Simulation summary

* V$_{5}$RhAl$_{2}$ [P$\bar{4}$m2, no. 115]: DFT (PBEsol) phonon-limited resistivity at 300 K 105 μΩ cm
* ZrRhAl$_{5}$ [P4/mmm, no. 123]: DFT (PBEsol) phonon-limited resistivity at 300 K 12 μΩ cm
* Zr$_{5}$CN$_{4}$ [P$\bar{6}$m2, no. 187], on the lattice of Nb5CN4: DFT (r2SCAN) phonon-limited resistivity at 300 K 39 μΩ cm
* YZn$_{2}$AlSi [Imm2, no. 44]: DFT (PBEsol) phonon-limited resistivity at 300 K 32 μΩ cm
* NbRhIr$_{2}$ [P4/mmm, no. 123], on the lattice of NbRhCo2: DFT (r2SCAN) phonon-limited resistivity at 300 K 4 μΩ cm
* MgTaAu$_{2}$ [P4/mmm, no. 123]: DFT (PBEsol) phonon-limited resistivity at 300 K 14 μΩ cm
* NbMoGe2 [P3m1]: DFT (PBEsol) phonon-limited resistivity at 300 K 41 μΩ cm
* V3Ru [Pm-3n]: DFT (PBEsol) phonon-limited resistivity at 300 K 28 μΩ cm
* BaMgIn$_{3}$ [I$\bar{4}$m2, no. 119]: DFT (PBEsol) phonon-limited resistivity at 300 K 31 μΩ cm
* Sr2CuZn [Amm2], on the lattice of Sr2IrZn: DFT (PBEsol) phonon-limited resistivity at 300 K 20 μΩ cm
* Ti3Ir [Cmcm]: DFT (r2SCAN) phonon-limited resistivity at 300 K 34 μΩ cm
* Sc$_{3}$NiGa$_{3}$Si$_{2}$ [P$\bar{6}$2m, no. 189]: DFT (PBEsol) phonon-limited resistivity at 300 K 30 μΩ cm
* Ag2In [Cmcm]: DFT (r2SCAN) phonon-limited resistivity at 300 K 6 μΩ cm
* LaAgCu$_{4}$ [F$\bar{4}$3m, no. 216]: DFT (r2SCAN) phonon-limited resistivity at 300 K 28 μΩ cm
* W$_{2}$Nb$_{2}$CN$_{3}$ [Amm2, no. 38]: DFT (PBEsol) phonon-limited resistivity at 300 K 16 μΩ cm
* Ca$_{3}$Ag$_{2}$Cu [Cmmm, no. 65]: DFT (r2SCAN) phonon-limited resistivity at 300 K 13 μΩ cm